Simulation summary

amorphous hydrogenated carbon (a-C:H) containing 36 at.% hydrogen (C96H54 model), reaction C=C + HF → C(F)-CH of one molecule with one C=C bond, at one 1.32 Å bond picked as typical, with the attacked C bonded to 3 C, and the double bond's other C to 3 C at angles of 116° and 126° to the bond
functional: rev-vdW-DF2 on r2SCAN+rVV10 geometries
remark: the same calculation in r2SCAN+rVV10 missed its lab check on reaction energies; the glass is a bond-switching model
ΔE_rxn (vs. free molecule + empty glass, negative = favourable): 0.61 eV

t-phase Hf0.5Zr0.5O2 (P42/nmc) with 6.25% Y (cation-site basis) and 1.56% compensating O vacancies (O-site basis), +1% biaxial strain relative to the polar phase's (111) plane, lowest-energy orientation for this phase, one Hf15Zr15Y2O63 SQS cell
functional: GGA-PBEsol
remark: the same calculation in r2SCAN+rVV10 missed its lab check; the tetragonal cell is distorted, and is tetragonal only on average
average clamped static dielectric constant: 37.0
static permittivity normal to the film at fixed strain, with its fourfold axis at about 55° to the film's normal: 30.3
smallest principal component of the clamped static dielectric tensor: 21.6
intermediate principal value of the clamped static dielectric tensor: 36.5
largest principal static relative permittivity ε^S: 53.0

attack of H3PO4(aq) that breaks the Si–N bond of Si(NH2)3-NHSi(NH2)3 (a cluster representing silicon nitride), associative pathway, 3 additional explicit waters, etchant concentration 1 mol/L
functional: ωB97M-V/C-PCM//B3LYP-D4
remark: this method missed its lab check
Gibbs free energy of the reactant complex relative to the separated reactants at 25 °C: -3.4 kJ/mol
Gibbs free energy change at 25 °C from the separated reactants to transition state 1 (Si-O bond-forming step): 14.7 kJ/mol
Gibbs energy change from the separated reactants to the first intermediate (adduct) at 25 °C: -49.6 kJ/mol
ΔG of TS2 vs. separated reactants (H transfer, 25 °C): -2.8 kJ/mol
second-intermediate free energy referenced to the free reactants (adduct, 25 °C): -27.9 kJ/mol
ΔG(TS3, Si–N cleavage) vs. separated reactants at 25 °C: -23.8 kJ/mol

bare W(110) versus amorphous Si3N4 with 4.3 NH2 and 4.3 NH per nm², initial uptake of dichlorobis(cyclopentadienyl)hafnium after the inhibitor acetylacetone (enol) (100 Pa; a full layer wherever it stays), precursor supplied at 10 Pa
functional: transition-state theory on rev-vdW-DF2//r2SCAN+rVV10 (no better than guessing on published processes)
remark: this method missed its lab check on sticking probabilities; first steps on ideal surfaces, not a film's selectivity; one patch of a glass that a learned potential made; the limits are for a further step that takes 1 s or no time; the reference surface relaxed to a lower form; the slab has a lower form; this approach missed its lab check on selectivity; uptake on W(110) may be too high
lower bound on the base-10 logarithm of the uptake rate on W(110) relative to Si3N4 at 150 °C: -12.3
lower bound on the base-10 logarithm of the uptake rate on W(110) relative to Si3N4 at 250 °C: -12.8
lower bound on the base-10 logarithm of the uptake rate on W(110) relative to Si3N4 at 350 °C: -12.8
upper limit of the log10 uptake-rate ratio W(110)/Si3N4 at 150 °C: -0.1
upper limit of the log10 uptake-rate ratio W(110)/Si3N4 at 250 °C: -0.4
upper limit of the log10 uptake-rate ratio W(110)/Si3N4 at 350 °C: -0.3

H3O⁺-assisted B–O bond scission by aqueous H3PO4 in the B(OH)2–OSi(OH)3 cluster model of borosilicate glass, 3 more waters included explicitly, 1 mol dm⁻³ etchant with its components already associated, proceeds associatively
functional: PBE0-D3(BJ)/SMD//B3LYP-D4
remark: this method missed its lab check
Gibbs free energy of the reactant complex relative to the separated reactants at 25 °C: 6.7 kJ/mol
Gibbs free energy change at 25 °C from the separated reactants to transition state 1 (B-O bond-forming step): 42.8 kJ/mol
Gibbs energy change from the separated reactants to the first intermediate (adduct) at 25 °C: 27.0 kJ/mol
second-intermediate free energy referenced to the free reactants (adduct, 25 °C): 50.0 kJ/mol
free energy of the product complex with respect to the isolated reactants at 25 °C: 25.7 kJ/mol

AlAs [F-43m], N on As's site at the intrinsic stacking fault on (111), charge 0
functional: r²SCAN
remark: not checked against measurements
ΔE_seg (site adjacent to the fault plane, nearest position, negative = segregation favored): 0.007 eV
segregation energy at the lowest-energy site near the fault (negative = bound): -0.004 eV
Δγ per 1% of sites (dilute random solution estimate): -1.0 mJ/m²

(Ca, Si)-codoped w-GaN with Ca on 25% and Si on 25% of cation sites, zero stress, single Ga24Ca12Si12N48 SQS, monodomain state
functional: r2SCAN+rVV10
remark: not checked against measurements
stress-form piezoelectric constant (e33): 1.26 C/m²
stress-form piezoelectric constant (e31): -0.37 C/m²
stress-form piezoelectric constant (e15): -0.22 C/m²
e31,f: -0.88 C/m²

the aqueous cleavage of the Ge-Ge bond of GeH2(GeH3)-GeH3 (a cluster model of germanium) by OH⁻ with N(CH3)4⁺, 3 further explicit waters, etchant at 1 mol/L, its parts already together, direct path with no adduct
functional: ωB97M-V/SMD//B3LYP-D4
remark: this method missed its lab check
Gibbs free energy of the reactant complex relative to the separated reactants at 25 °C: 20.2 kJ/mol
free energy at 25 °C of the bond-cleaved intermediate with a new group on the centre, relative to the isolated reactants: 74.0 kJ/mol
ΔG of TS2 vs. separated reactants (H transfer, 25 °C): 100.5 kJ/mol
free energy of the product complex with respect to the isolated reactants at 25 °C: 31.0 kJ/mol

CoAl [Pm-3m], free-standing 1.06 nm diameter [111] nanowire, 38 atoms per repeat, as Al19Co19
functional: RPBE on rescaled PBEsol geometries
N(EF): 0.694 states/(eV atom)

4H-SiC, Ge-vacancy pair (Ge_Si–V_C), 4H polytype, charge -1, spin 1/2, on the hexagonal site of C and the hexagonal site of Si, about C1 symmetry, nucleus: Si with 3 C at 1.88 to 1.91 Å, with the most spin
functional: HSE
remark: the isotropic part lacks core polarization
smallest-magnitude principal value of the ²⁹Si hyperfine tensor: -394 MHz
intermediate-magnitude principal value of the ²⁹Si hyperfine tensor: -397 MHz
largest-magnitude principal value of the ²⁹Si hyperfine tensor: -532 MHz

TiAl3 [I4/mmm], interstitial Cl atom (Cl_i), preferred site, Cl with 3 Al and 2 Ti as neighbors, host Al displaced from regular lattice positions
functional: r²SCAN
shortest chlorine-aluminum distance: 2.09 angstrom
shortest chlorine-titanium distance: 2.29 angstrom
Cl offset from the closest perfect-lattice Al position (a vacancy): 1.37 angstrom

a-SiO2 with CH3 bonded to surface Si at 4.1 groups/nm², Si atom (in a molecule with no bond to the surface; bonded to 3 O and C) of intact adsorbed Si(nPr)(OMe)3, areal coverage of 0.69 per square nanometer
functional: PBEsol ΔSCF on r2SCAN+rVV10 geometries
remark: not checked against measurements; one small patch, and a learned potential made the glass
core-level Si 2p3/2 binding-energy shift (relative to Si bonded to 3 O and C in gaseous Si(nPr)(OMe)3): -0.73 eV